Relaxed structures from a DFT study of these cases:
- a 2-atom Nb cluster on hydroxylated α-Al2O3(0001), with 15.3 bridging OH per nm²
- a single Nb adatom on hydroxylated α-Al2O3(0001), with 15.3 bridging OH per nm²
- a 3-atom Nb cluster on hydroxylated α-Al2O3(0001), with 15.3 bridging OH per nm²
- a 4-atom Nb cluster on hydroxylated α-Al2O3(0001), with 15.3 bridging OH per nm²
- a 5-atom Nb cluster on hydroxylated α-Al2O3(0001), with 15.3 bridging OH per nm²
- a 6-atom Nb cluster on hydroxylated α-Al2O3(0001), with 15.3 bridging OH per nm²

They can include metastable forms and reference structures, such as a clean host or a free molecule. Learned potentials proposed many of the starting structures, and made any amorphous part.

A slab (Al49H21Nb5O84, net moment 1 μB), relaxed in rev-vdW-DF2 with the first 35 atoms held:
159
Lattice="12.5758 0 0 -6.2879 10.891 0 0 0 26" pbc="T T F"
Al 0.001 0 2
Al 8.085 1.556 2
Al 3.594 3.112 2
Al -0.897 4.668 2
Al 7.187 6.224 2
Al 2.696 7.78 2
Al -1.796 9.336 2
O 11.002 0.59 2.137
O 1.299 1.069 2.137
O 3.871 1.453 2.137
O 6.511 2.146 2.137
O 9.383 2.625 2.137
O -0.621 3.009 2.137
O 2.019 3.702 2.137
O 4.892 4.181 2.137
O 7.464 4.565 2.137
O -2.472 5.258 2.137
O 0.401 5.737 2.137
O 2.972 6.121 2.137
O 5.612 6.814 2.137
O -4.091 7.293 2.137
O -1.519 7.677 2.137
O 1.121 8.369 2.137
O 3.994 8.848 2.137
O 6.565 9.233 2.137
O -3.37 9.925 2.137
O -0.498 10.404 2.137
O 2.074 10.788 2.137
Al 5.39 1.038 3.002
Al 0.899 2.594 3.002
Al 8.984 4.149 3.002
Al 4.492 5.705 3.002
Al 0.001 7.261 3.002
Al -4.49 8.817 3.002
Al 3.594 10.373 3.002
Al 2.695 0.52 3.302
Al 10.78 2.076 3.302
Al 6.289 3.63 3.302
Al 1.796 5.185 3.301
Al -2.693 6.742 3.302
Al 5.392 8.299 3.297
Al 0.898 9.855 3.3
O 4.273 0.067 4.301
O 6.789 0.557 4.301
O 9.593 0.933 4.298
O -0.214 1.625 4.294
O 2.299 2.114 4.3
O 5.108 2.489 4.299
O 7.866 3.179 4.303
O 10.382 3.668 4.3
O 0.618 4.047 4.3
O 3.376 4.732 4.299
O 5.89 5.224 4.299
O 8.702 5.603 4.301
O -1.117 6.291 4.301
O 1.396 6.783 4.296
O 4.213 7.156 4.296
O 6.971 7.842 4.3
O -3.092 8.335 4.303
O -0.282 8.715 4.301
O 2.475 9.402 4.293
O 4.992 9.889 4.294
O -4.772 10.268 4.296
Al 0.001 0.003 5.173
Al 8.082 1.556 5.186
Al 3.594 3.108 5.182
Al -0.895 4.667 5.185
Al 7.19 6.219 5.176
Al 2.695 7.779 5.158
Al -1.795 9.337 5.183
Al 5.386 1.041 5.644
Al 0.898 2.593 5.647
Al 8.985 4.145 5.646
Al 4.487 5.697 5.634
Al -0.005 7.262 5.644
Al -4.485 8.818 5.639
Al 3.59 10.382 5.635
O 8.357 0.1 6.517
O 11.195 0.49 6.472
O 1.12 0.957 6.504
O 3.867 1.675 6.509
O 6.695 2.031 6.514
O 9.198 2.509 6.507
O -0.621 3.232 6.508
O 2.204 3.594 6.516
O 4.71 4.073 6.505
O 7.463 4.789 6.506
O -2.291 5.148 6.509
O 0.211 5.631 6.503
O 2.954 6.336 6.479
O 5.803 6.702 6.51
O 8.298 7.194 6.527
O -1.52 7.903 6.508
O 1.302 8.277 6.512
O 3.791 8.736 6.487
O 6.567 9.443 6.49
O -3.186 9.816 6.509
O -0.686 10.303 6.51
Al 10.787 2.065 7.443
Al 6.291 3.631 7.446
Al 5.386 8.31 7.385
Al 0.88 9.856 7.438
Al 2.693 0.514 7.455
Al 1.776 5.183 7.451
Al -2.679 6.743 7.453
Al 2.67 7.77 7.733
Al 12.554 0.013 7.769
Al 8.072 1.578 7.791
Al 3.579 3.124 7.778
Al -0.929 4.678 7.787
Al 7.196 6.239 7.773
Al -1.824 9.356 7.783
H 4.312 6.285 8.548
O 5.088 9.764 8.545
O 9.618 1.067 8.605
O 5.12 2.652 8.64
O 3.226 4.703 8.604
O 8.723 5.758 8.635
O 1.531 6.682 8.635
O 4.246 7.277 8.599
O -0.266 8.881 8.641
H 3.091 9.95 8.648
O -4.775 10.402 8.623
O 6.951 0.427 8.675
H 4.827 0.624 8.719
O -0.423 1.531 8.684
O 2.436 2.002 8.678
H 0.337 2.152 8.745
O 7.661 3.105 8.689
O 10.503 3.548 8.66
H 8.434 3.713 8.731
O 0.61 4.216 8.662
O 6.04 5.144 8.675
O -1.311 6.214 8.689
H -0.536 6.821 8.721
O -2.953 8.226 8.678
O -2.213 10.882 8.693
O 6.734 7.744 8.764
H 7.457 8.418 8.822
O 2.365 9.281 8.777
H 2.797 1.704 9.529
H -1.738 3.26 9.524
H 6.377 4.851 9.539
H -2.576 7.953 9.53
H 7.29 0.217 9.561
H 9.838 1.112 9.551
H 5.287 2.906 9.559
H 0.714 4.553 9.568
H 3.115 4.823 9.576
H 8.896 5.98 9.561
H 1.803 6.567 9.588
H -0.169 9.167 9.562
H 5.083 9.751 9.566
H -4.675 10.614 9.563
Nb 5.164 7.649 10.647
Nb 2.925 8.692 11.048
Nb 3.248 6.311 12.02
Nb 4.886 9.852 12.077
Nb 4.377 7.845 13.324

A slab (Al49H21Nb6O84), relaxed in r2SCAN+rVV10 with the first 35 atoms held:
160
Lattice="12.5758 0 0 -6.2879 10.891 0 0 0 26" pbc="T T F"
Al 0.001 0 2
Al 8.085 1.556 2
Al 3.594 3.112 2
Al -0.897 4.668 2
Al 7.187 6.224 2
Al 2.696 7.78 2
Al -1.796 9.336 2
O 11.002 0.59 2.137
O 1.299 1.069 2.137
O 3.871 1.453 2.137
O 6.511 2.146 2.137
O 9.383 2.625 2.137
O -0.621 3.009 2.137
O 2.019 3.702 2.137
O 4.892 4.181 2.137
O 7.464 4.565 2.137
O -2.472 5.258 2.137
O 0.401 5.737 2.137
O 2.972 6.121 2.137
O 5.612 6.814 2.137
O -4.091 7.293 2.137
O -1.519 7.677 2.137
O 1.121 8.369 2.137
O 3.994 8.848 2.137
O 6.565 9.233 2.137
O -3.37 9.925 2.137
O -0.498 10.404 2.137
O 2.074 10.788 2.137
Al 5.39 1.038 3.002
Al 0.899 2.594 3.002
Al 8.984 4.149 3.002
Al 4.492 5.705 3.002
Al 0.001 7.261 3.002
Al -4.49 8.817 3.002
Al 3.594 10.373 3.002
Al 2.695 0.52 3.28
Al 10.78 2.074 3.281
Al 6.289 3.632 3.283
Al 1.798 5.186 3.282
Al -2.695 6.741 3.28
Al 5.392 8.297 3.283
Al 0.9 9.856 3.277
O 4.27 0.069 4.274
O 6.789 0.561 4.274
O 9.6 0.932 4.276
O -0.214 1.618 4.281
O 2.299 2.114 4.282
O 5.101 2.49 4.282
O 7.871 3.179 4.279
O 10.384 3.669 4.275
O 0.616 4.043 4.278
O 3.375 4.737 4.287
O 5.888 5.226 4.28
O 8.701 5.602 4.281
O -1.112 6.288 4.278
O 1.399 6.785 4.28
O 4.206 7.155 4.286
O 6.972 7.843 4.283
O -3.093 8.341 4.279
O -0.282 8.712 4.276
O 2.481 9.401 4.277
O 4.992 9.891 4.279
O -4.772 10.265 4.284
Al -0.896 4.663 5.145
Al 2.694 7.783 5.147
Al -1.795 9.34 5.132
Al 8.088 1.557 5.153
Al 3.591 3.114 5.163
Al 7.186 6.22 5.157
Al 6.289 10.886 5.157
Al 5.388 1.055 5.607
Al 0.9 2.586 5.613
Al 8.98 4.144 5.614
Al 4.486 5.705 5.623
Al -0.001 7.259 5.604
Al -4.493 8.819 5.617
Al 3.598 10.375 5.604
O -1.53 7.888 6.448
O -0.698 10.306 6.436
O 8.365 0.118 6.451
O 11.191 0.469 6.468
O 1.116 0.953 6.463
O 3.872 1.663 6.484
O 6.701 2.048 6.451
O 9.204 2.513 6.465
O -0.619 3.222 6.463
O 2.206 3.582 6.469
O 4.703 4.072 6.473
O 7.466 4.795 6.465
O -2.28 5.136 6.458
O 0.221 5.629 6.464
O 2.95 6.345 6.481
O 5.795 6.702 6.471
O 8.306 7.194 6.477
O 1.312 8.278 6.462
O 3.803 8.743 6.473
O 6.561 9.447 6.465
O -3.173 9.815 6.487
Al 2.689 0.52 7.392
Al 10.783 2.054 7.404
Al 6.295 3.637 7.404
Al 1.796 5.165 7.4
Al -2.696 6.713 7.383
Al 5.385 8.289 7.406
Al 0.888 9.893 7.354
Al -0.007 0.01 7.735
Al 8.065 1.59 7.732
Al -0.912 4.64 7.711
Al 7.171 6.244 7.737
Al 2.678 7.795 7.714
Al -1.782 9.321 7.681
Al 3.581 3.14 7.75
H 0.54 7.007 8.419
O 6.913 0.459 8.532
O -1.268 6.194 8.538
O -0.218 8.897 8.496
H 3.08 10.035 8.515
O -4.734 10.423 8.546
H 4.932 0.573 8.602
O 9.603 1.08 8.556
O -0.416 1.53 8.621
O 2.452 1.986 8.587
O 5.122 2.666 8.571
O 7.663 3.106 8.622
O 10.528 3.536 8.604
O 0.628 4.222 8.579
O 3.143 4.672 8.62
O 6.035 5.125 8.606
O 8.709 5.787 8.586
O 4.194 7.311 8.563
O 6.77 7.777 8.626
H 7.474 8.444 8.584
O 2.357 9.381 8.64
O 5.148 9.775 8.612
H 0.327 2.154 8.661
H 8.41 3.725 8.678
H 3.882 5.3 8.687
O 1.458 6.752 8.659
O -2.853 8.203 8.678
O -2.117 10.849 8.708
H -2.191 7.887 9.378
H 7.051 0.22 9.477
H 9.73 1.237 9.495
H 2.606 1.784 9.512
H 5.333 2.795 9.496
H -1.729 3.271 9.47
H 0.8 4.517 9.476
H 6.359 4.868 9.472
H 8.854 6.042 9.508
H -1.382 6.252 9.509
H 4.282 7.471 9.511
H -0.132 9.172 9.452
H 5.475 9.512 9.477
H -4.532 10.502 9.5
Nb 1.01 7.466 10.872
Nb 2.345 9.236 10.918
Nb -3.402 8.563 11.009
Nb -2.032 10.332 10.972
Nb -1.306 7.837 11.932
Nb 0.254 9.938 11.933

A slab (Al49H21Nb6O84), relaxed in r2SCAN+rVV10 with the first 35 atoms held:
160
Lattice="12.5758 0 0 -6.2879 10.891 0 0 0 26" pbc="T T F"
Al 0.001 0 2
Al 8.085 1.556 2
Al 3.594 3.112 2
Al -0.897 4.668 2
Al 7.187 6.224 2
Al 2.696 7.78 2
Al -1.796 9.336 2
O 11.002 0.59 2.137
O 1.299 1.069 2.137
O 3.871 1.453 2.137
O 6.511 2.146 2.137
O 9.383 2.625 2.137
O -0.621 3.009 2.137
O 2.019 3.702 2.137
O 4.892 4.181 2.137
O 7.464 4.565 2.137
O -2.472 5.258 2.137
O 0.401 5.737 2.137
O 2.972 6.121 2.137
O 5.612 6.814 2.137
O -4.091 7.293 2.137
O -1.519 7.677 2.137
O 1.121 8.369 2.137
O 3.994 8.848 2.137
O 6.565 9.233 2.137
O -3.37 9.925 2.137
O -0.498 10.404 2.137
O 2.074 10.788 2.137
Al 5.39 1.038 3.002
Al 0.899 2.594 3.002
Al 8.984 4.149 3.002
Al 4.492 5.705 3.002
Al 0.001 7.261 3.002
Al -4.49 8.817 3.002
Al 3.594 10.373 3.002
Al 2.693 0.516 3.28
Al 10.781 2.075 3.283
Al 6.292 3.632 3.277
Al 1.795 5.189 3.28
Al -2.694 6.743 3.284
Al 5.391 8.299 3.284
Al 0.899 9.852 3.283
O 4.277 0.063 4.279
O 6.789 0.56 4.28
O 9.598 0.933 4.28
O -0.217 1.622 4.279
O 2.295 2.116 4.27
O 5.11 2.488 4.273
O 7.869 3.174 4.281
O 10.381 3.671 4.281
O 0.613 4.046 4.279
O 3.378 4.735 4.272
O 5.891 5.225 4.277
O 8.699 5.6 4.278
O -1.114 6.29 4.282
O 1.401 6.783 4.282
O 4.203 7.155 4.282
O 6.972 7.845 4.279
O -3.092 8.339 4.28
O -0.283 8.713 4.281
O 2.478 9.401 4.284
O 4.992 9.894 4.28
O -4.775 10.268 4.279
Al 8.09 1.553 5.146
Al 3.592 3.11 5.112
Al 0.001 -0.001 5.157
Al -0.898 4.67 5.16
Al 7.19 6.226 5.153
Al 2.692 7.78 5.161
Al -1.797 9.331 5.156
Al 5.388 1.027 5.603
Al 0.887 2.596 5.612
Al 8.992 4.152 5.612
Al 4.491 5.715 5.605
Al -0.004 7.265 5.618
Al -4.493 8.816 5.619
Al 3.595 10.368 5.618
O 3.858 1.67 6.436
O 4.702 4.064 6.447
O 8.359 0.121 6.467
O 11.184 0.478 6.469
O 1.107 0.964 6.456
O 6.693 2.031 6.477
O 9.195 2.522 6.477
O -0.623 3.237 6.466
O 2.206 3.61 6.451
O 7.467 4.779 6.457
O -2.286 5.147 6.472
O 0.211 5.633 6.469
O 2.973 6.328 6.479
O 5.801 6.703 6.454
O 8.301 7.182 6.47
O -1.52 7.904 6.471
O 1.305 8.255 6.476
O 3.807 8.735 6.471
O 6.566 9.456 6.471
O -3.186 9.818 6.472
O -0.683 10.302 6.471
Al 6.296 3.64 7.338
Al 2.668 0.513 7.392
Al 10.796 2.079 7.408
Al 1.776 5.192 7.39
Al -2.694 6.74 7.409
Al 5.396 8.293 7.4
Al 0.897 9.855 7.405
Al 3.563 3.106 7.636
Al 12.547 0.015 7.735
Al 8.102 1.561 7.712
Al -0.917 4.689 7.743
Al 7.165 6.239 7.732
Al 2.678 7.801 7.742
Al -1.812 9.356 7.729
H 5.103 1.624 8.511
O 6.005 5.087 8.526
H 3.971 5.303 8.537
O 4.108 0.04 8.555
O 6.958 0.486 8.634
O 9.622 1.106 8.573
O -0.419 1.545 8.62
O 2.445 2.028 8.556
O 5.107 2.61 8.584
O -2.047 3.561 8.612
O 0.644 4.223 8.564
O 8.699 5.754 8.568
O -1.324 6.213 8.628
O 1.563 6.652 8.602
O 4.22 7.306 8.566
O 6.755 7.753 8.627
O -2.947 8.231 8.61
O -0.276 8.903 8.588
O 2.268 9.326 8.625
O 5.129 9.773 8.604
O -4.779 10.466 8.598
H 0.34 2.151 8.655
O 7.642 3.076 8.655
H 8.366 3.728 8.727
O 3.265 4.628 8.65
H -0.576 6.831 8.671
H 7.506 8.367 8.689
H 3.026 9.933 8.669
H 3.917 0.102 9.51
H 7.299 0.185 9.486
H 9.774 1.304 9.498
H 2.625 1.818 9.511
H -1.721 3.309 9.481
H 0.818 4.323 9.506
H 6.098 4.919 9.493
H 8.835 5.929 9.501
H 1.809 6.423 9.503
H 4.406 7.482 9.49
H -2.622 7.958 9.472
H -0.12 9.163 9.498
H 5.466 9.52 9.467
H -4.659 10.755 9.512
Nb 6.246 2.67 10.594
Nb 3.964 3.669 10.666
Nb 2.393 2.238 12.108
Nb 4.594 1.391 12.194
Nb 5.918 3.784 12.746
Nb 3.714 3.89 13.355

A slab (Al49H21Nb6O84), relaxed in r2SCAN+rVV10 with the first 35 atoms held:
160
Lattice="12.5758 0 0 -6.2879 10.891 0 0 0 26" pbc="T T F"
Al 0.001 0 2
Al 8.085 1.556 2
Al 3.594 3.112 2
Al -0.897 4.668 2
Al 7.187 6.224 2
Al 2.696 7.78 2
Al -1.796 9.336 2
O 11.002 0.59 2.137
O 1.299 1.069 2.137
O 3.871 1.453 2.137
O 6.511 2.146 2.137
O 9.383 2.625 2.137
O -0.621 3.009 2.137
O 2.019 3.702 2.137
O 4.892 4.181 2.137
O 7.464 4.565 2.137
O -2.472 5.258 2.137
O 0.401 5.737 2.137
O 2.972 6.121 2.137
O 5.612 6.814 2.137
O -4.091 7.293 2.137
O -1.519 7.677 2.137
O 1.121 8.369 2.137
O 3.994 8.848 2.137
O 6.565 9.233 2.137
O -3.37 9.925 2.137
O -0.498 10.404 2.137
O 2.074 10.788 2.137
Al 5.39 1.038 3.002
Al 0.899 2.594 3.002
Al 8.984 4.149 3.002
Al 4.492 5.705 3.002
Al 0.001 7.261 3.002
Al -4.49 8.817 3.002
Al 3.594 10.373 3.002
Al 2.695 0.521 3.28
Al 10.78 2.074 3.281
Al 6.289 3.632 3.283
Al 1.798 5.186 3.282
Al -2.695 6.741 3.281
Al 5.391 8.298 3.283
Al 0.9 9.856 3.277
O 4.27 0.069 4.274
O 6.789 0.562 4.274
O 9.599 0.932 4.276
O -0.213 1.618 4.28
O 2.3 2.115 4.281
O 5.101 2.49 4.282
O 7.871 3.179 4.279
O 10.384 3.668 4.274
O 0.616 4.043 4.278
O 3.375 4.736 4.287
O 5.888 5.226 4.28
O 8.7 5.603 4.28
O -1.112 6.287 4.278
O 1.399 6.785 4.28
O 4.205 7.155 4.286
O 6.972 7.843 4.283
O -3.093 8.342 4.278
O -0.282 8.712 4.276
O 2.481 9.4 4.277
O 4.993 9.891 4.279
O -4.772 10.265 4.284
Al -0.896 4.662 5.145
Al 2.695 7.783 5.148
Al -1.795 9.34 5.13
Al 8.088 1.557 5.154
Al 3.591 3.114 5.163
Al 7.186 6.22 5.157
Al 6.289 10.886 5.157
Al 5.389 1.056 5.605
Al 0.9 2.586 5.613
Al 8.98 4.143 5.614
Al 4.487 5.705 5.623
Al -0.001 7.258 5.605
Al -4.493 8.819 5.617
Al 3.598 10.375 5.605
O -1.532 7.888 6.447
O -0.697 10.306 6.433
O 8.365 0.116 6.452
O 11.191 0.469 6.466
O 1.117 0.954 6.464
O 3.873 1.665 6.484
O 6.701 2.047 6.452
O 9.204 2.513 6.464
O -0.618 3.222 6.463
O 2.206 3.583 6.47
O 4.704 4.073 6.473
O 7.467 4.796 6.466
O -2.281 5.135 6.457
O 0.221 5.629 6.465
O 2.951 6.344 6.481
O 5.796 6.702 6.471
O 8.306 7.195 6.477
O 1.314 8.277 6.463
O 3.803 8.743 6.474
O 6.563 9.448 6.468
O -3.176 9.815 6.491
Al 2.689 0.522 7.395
Al 10.783 2.054 7.404
Al 6.296 3.637 7.404
Al 1.796 5.166 7.402
Al -2.696 6.711 7.379
Al 5.384 8.288 7.408
Al 0.889 9.892 7.356
Al 12.568 0.01 7.733
Al 8.066 1.589 7.734
Al 3.581 3.142 7.748
Al -0.912 4.64 7.711
Al 7.171 6.245 7.737
Al 2.679 7.791 7.714
Al -1.781 9.327 7.677
H 0.55 7.023 8.426
O 6.916 0.458 8.533
O -1.27 6.193 8.539
O -0.219 8.898 8.489
H 3.092 10.018 8.519
H 4.922 0.595 8.581
O 9.606 1.083 8.554
O -0.415 1.528 8.621
O 2.449 1.989 8.588
O 5.121 2.664 8.572
O 7.662 3.106 8.622
O 10.528 3.536 8.602
O 0.628 4.219 8.577
O 3.143 4.672 8.62
O 6.035 5.124 8.604
O 8.71 5.79 8.585
O 4.195 7.31 8.565
O 6.768 7.777 8.625
H 7.465 8.452 8.588
O 2.361 9.374 8.648
O 5.144 9.777 8.605
O -4.735 10.421 8.559
H 0.328 2.152 8.662
H 8.41 3.724 8.68
H 3.88 5.302 8.691
O 1.463 6.749 8.663
O -2.843 8.204 8.686
O -2.12 10.863 8.692
H -2.157 7.885 9.355
H 7.038 0.231 9.483
H 9.732 1.225 9.495
H 2.616 1.793 9.514
H 5.327 2.81 9.496
H -1.73 3.27 9.469
H 0.805 4.501 9.478
H 6.359 4.871 9.472
H 8.855 6.053 9.505
H -1.394 6.241 9.51
H 4.274 7.478 9.513
H -0.126 9.135 9.455
H 5.444 9.52 9.482
H -4.57 10.553 9.512
Nb 0.996 7.421 10.892
Nb 2.333 9.23 10.916
Nb -1.976 10.338 10.947
Nb -3.395 8.576 10.983
Nb -1.305 7.837 11.947
Nb 0.257 9.881 11.979

A slab (Al49H21Nb6O84, net moment 2 μB), relaxed in r2SCAN+rVV10 with the first 35 atoms held:
160
Lattice="12.5758 0 0 -6.2879 10.891 0 0 0 26" pbc="T T F"
Al 0.001 0 2
Al 8.085 1.556 2
Al 3.594 3.112 2
Al -0.897 4.668 2
Al 7.187 6.224 2
Al 2.696 7.78 2
Al -1.796 9.336 2
O 11.002 0.59 2.137
O 1.299 1.069 2.137
O 3.871 1.453 2.137
O 6.511 2.146 2.137
O 9.383 2.625 2.137
O -0.621 3.009 2.137
O 2.019 3.702 2.137
O 4.892 4.181 2.137
O 7.464 4.565 2.137
O -2.472 5.258 2.137
O 0.401 5.737 2.137
O 2.972 6.121 2.137
O 5.612 6.814 2.137
O -4.091 7.293 2.137
O -1.519 7.677 2.137
O 1.121 8.369 2.137
O 3.994 8.848 2.137
O 6.565 9.233 2.137
O -3.37 9.925 2.137
O -0.498 10.404 2.137
O 2.074 10.788 2.137
Al 5.39 1.038 3.002
Al 0.899 2.594 3.002
Al 8.984 4.149 3.002
Al 4.492 5.705 3.002
Al 0.001 7.261 3.002
Al -4.49 8.817 3.002
Al 3.594 10.373 3.002
Al 2.696 0.517 3.276
Al 10.779 2.078 3.281
Al 6.29 3.63 3.281
Al 1.797 5.189 3.283
Al -2.692 6.741 3.284
Al 5.388 8.298 3.281
Al 0.899 9.853 3.284
O 4.279 0.06 4.278
O 6.788 0.557 4.282
O 9.595 0.938 4.281
O -0.22 1.625 4.267
O 2.3 2.111 4.268
O 5.106 2.487 4.277
O 7.869 3.178 4.286
O 10.383 3.674 4.284
O 0.612 4.046 4.276
O 3.384 4.736 4.275
O 5.892 5.223 4.282
O 8.697 5.595 4.28
O -1.112 6.292 4.287
O 1.403 6.787 4.284
O 4.21 7.159 4.284
O 6.969 7.84 4.279
O -3.093 8.333 4.279
O -0.281 8.715 4.287
O 2.48 9.403 4.286
O 4.986 9.897 4.276
O -4.775 10.262 4.27
Al -0.002 0.002 5.124
Al 3.592 3.111 5.139
Al 7.187 6.219 5.15
Al 8.083 1.556 5.16
Al -0.897 4.673 5.167
Al 2.699 7.784 5.165
Al -1.797 9.328 5.155
Al 5.394 1.029 5.605
Al 0.897 2.604 5.597
Al 8.988 4.156 5.615
Al 4.491 5.702 5.611
Al 0.01 7.264 5.628
Al -4.499 8.801 5.605
Al 3.588 10.383 5.618
O 1.097 0.953 6.415
O 2.221 3.595 6.422
O 6.538 9.448 6.438
O -3.181 9.811 6.448
O 8.365 0.13 6.468
O 11.182 0.507 6.469
O 3.873 1.647 6.457
O 6.693 2.031 6.465
O 9.199 2.535 6.483
O -0.612 3.232 6.467
O 4.708 4.056 6.469
O 7.458 4.778 6.484
O -2.285 5.148 6.481
O 0.234 5.628 6.47
O 2.982 6.341 6.469
O 5.795 6.695 6.472
O 8.302 7.161 6.454
O -1.512 7.906 6.476
O 1.309 8.266 6.491
O 3.804 8.755 6.487
O -0.695 10.311 6.497
Al 2.67 0.499 7.339
Al 10.785 2.126 7.412
Al 6.271 3.603 7.37
Al 1.832 5.177 7.401
Al -2.681 6.737 7.407
Al 5.383 8.3 7.405
Al 0.901 9.879 7.422
Al 12.558 0.022 7.664
Al 8.118 1.569 7.742
Al 3.545 3.07 7.703
Al 7.174 6.234 7.712
Al 2.684 7.778 7.748
Al -1.801 9.341 7.734
Al -0.85 4.704 7.755
H -4.663 9.419 8.422
O 2.385 1.953 8.468
H 0.435 2.192 8.5
O 0.69 4.206 8.534
O 6.79 7.787 8.526
O -2.976 8.227 8.533
O -4.775 10.389 8.494
O 7.02 0.452 8.649
O 9.669 1.146 8.572
O -0.316 1.57 8.613
O 5.088 2.567 8.591
O 7.599 3.088 8.624
O 3.202 4.59 8.62
H 4.041 5.071 8.616
O 5.982 5.122 8.614
O 8.688 5.719 8.632
O -1.332 6.207 8.618
O 1.579 6.647 8.62
O 4.219 7.475 8.64
O -0.279 8.93 8.627
O 2.329 9.359 8.573
O 5.158 9.84 8.646
H 4.229 10.148 8.59
H 6.201 0.955 8.728
O -1.909 3.555 8.671
H 8.194 3.843 8.704
H -0.622 6.856 8.748
O -2.338 10.793 8.733
H 4.493 0.681 8.906
H 9.87 4.042 8.895
H 4.598 6.714 9.079
H 9.753 1.296 9.523
H 2.28 1.863 9.465
H 5.155 2.883 9.498
H 0.863 4.135 9.48
H 6.309 4.874 9.486
H 8.792 6.105 9.512
H 1.872 6.35 9.484
H 6.796 7.97 9.503
H -3.055 8.143 9.496
H -0.231 9.311 9.508
H 2.087 9.394 9.5
Nb -4.17 10.629 10.693
Nb -0.326 1.342 10.923
Nb 5.547 9.971 10.956
Nb 1.85 1.865 12.006
Nb 7.479 8.747 12
Nb -5.361 10.848 13.145

A slab (Al49H21Nb6O84, net moment 2 μB), relaxed in r2SCAN+rVV10 with the first 35 atoms held:
160
Lattice="12.5758 0 0 -6.2879 10.891 0 0 0 26" pbc="T T F"
Al 0.001 0 2
Al 8.085 1.556 2
Al 3.594 3.112 2
Al -0.897 4.668 2
Al 7.187 6.224 2
Al 2.696 7.78 2
Al -1.796 9.336 2
O 11.002 0.59 2.137
O 1.299 1.069 2.137
O 3.871 1.453 2.137
O 6.511 2.146 2.137
O 9.383 2.625 2.137
O -0.621 3.009 2.137
O 2.019 3.702 2.137
O 4.892 4.181 2.137
O 7.464 4.565 2.137
O -2.472 5.258 2.137
O 0.401 5.737 2.137
O 2.972 6.121 2.137
O 5.612 6.814 2.137
O -4.091 7.293 2.137
O -1.519 7.677 2.137
O 1.121 8.369 2.137
O 3.994 8.848 2.137
O 6.565 9.233 2.137
O -3.37 9.925 2.137
O -0.498 10.404 2.137
O 2.074 10.788 2.137
Al 5.39 1.038 3.002
Al 0.899 2.594 3.002
Al 8.984 4.149 3.002
Al 4.492 5.705 3.002
Al 0.001 7.261 3.002
Al -4.49 8.817 3.002
Al 3.594 10.373 3.002
Al 2.694 0.521 3.279
Al 10.781 2.075 3.282
Al 6.29 3.632 3.283
Al 1.797 5.187 3.283
Al -2.695 6.74 3.28
Al 5.39 8.297 3.283
Al 0.9 9.853 3.278
O 4.271 0.07 4.273
O 6.789 0.556 4.275
O 9.598 0.93 4.28
O -0.214 1.619 4.281
O 2.3 2.118 4.282
O 5.103 2.489 4.278
O 7.875 3.177 4.28
O 10.385 3.666 4.279
O 0.615 4.042 4.277
O 3.378 4.739 4.284
O 5.892 5.23 4.282
O 8.701 5.601 4.281
O -1.116 6.288 4.276
O 1.398 6.783 4.278
O 4.21 7.162 4.286
O 6.971 7.842 4.285
O -3.099 8.341 4.277
O -0.285 8.711 4.274
O 2.482 9.399 4.28
O 4.992 9.892 4.281
O -4.777 10.268 4.281
Al -1.798 9.337 5.129
Al -0.001 0.001 5.153
Al 8.086 1.553 5.15
Al 3.593 3.121 5.156
Al -0.895 4.664 5.157
Al 7.191 6.218 5.158
Al 2.693 7.778 5.155
Al 5.388 1.051 5.602
Al 0.904 2.603 5.613
Al 8.988 4.135 5.618
Al 4.494 5.712 5.622
Al -0.009 7.252 5.607
Al -4.496 8.815 5.609
Al 3.597 10.373 5.608
O 6.709 2.042 6.435
O 0.212 5.623 6.449
O -1.553 7.894 6.442
O -0.709 10.295 6.436
O 8.367 0.102 6.468
O 11.193 0.467 6.47
O 1.119 0.965 6.47
O 3.867 1.68 6.472
O 9.213 2.498 6.479
O -0.613 3.217 6.469
O 2.208 3.602 6.474
O 4.719 4.074 6.462
O 7.468 4.785 6.468
O -2.282 5.127 6.462
O 2.98 6.365 6.469
O 5.797 6.706 6.489
O 8.295 7.188 6.481
O 1.305 8.269 6.457
O 3.798 8.761 6.495
O 6.569 9.445 6.464
O -3.192 9.832 6.47
Al 2.696 0.554 7.378
Al 10.807 2.054 7.394
Al 6.305 3.615 7.402
Al 1.796 5.224 7.411
Al -2.702 6.706 7.384
Al 5.388 8.305 7.412
Al 0.872 9.855 7.355
Al 8.07 1.551 7.721
Al 3.599 3.175 7.729
Al -0.891 4.665 7.737
Al 7.168 6.215 7.738
Al 2.693 7.814 7.736
Al -1.829 9.338 7.676
Al -6.26 10.856 7.728
H -0.159 7.873 8.437
O 6.889 0.429 8.487
H 4.915 0.631 8.509
O 5.122 2.652 8.545
O -1.303 6.241 8.51
O 1.516 6.727 8.545
O -0.294 8.843 8.516
O 4.15 0.023 8.627
O 9.611 1.019 8.608
O -0.42 1.48 8.625
O 2.412 2.07 8.612
O 7.679 3.067 8.618
O -2.018 3.517 8.614
O 0.637 4.357 8.636
O 3.173 4.682 8.608
O 6.045 5.096 8.616
O 8.707 5.768 8.581
O 4.212 7.372 8.626
O 6.827 7.786 8.587
H -3.883 8.563 8.566
O -4.693 10.465 8.553
H 0.396 1.993 8.652
H 8.422 3.691 8.671
H 3.907 5.307 8.716
O -2.958 8.249 8.654
O 2.163 9.27 8.729
O 5.231 9.751 8.655
H 4.418 10.259 8.755
H 2.69 10.064 8.89
H 1.059 3.581 9.005
H 6.804 0.322 9.475
H 9.683 1.366 9.503
H 2.7 1.873 9.512
H 5.331 2.624 9.485
H -1.675 3.298 9.485
H 6.353 4.787 9.472
H 8.929 5.967 9.499
H -1.326 6.401 9.487
H 1.554 6.431 9.46
H 4.26 7.771 9.499
H 6.529 7.812 9.498
H -4.617 10.506 9.517
Nb 0.25 9.019 10.728
Nb -2.132 10.649 10.941
Nb -2.635 8.435 10.977
Nb -0.757 7.145 11.995
Nb 6.318 0.238 12.076
Nb -0.937 9.247 13.19
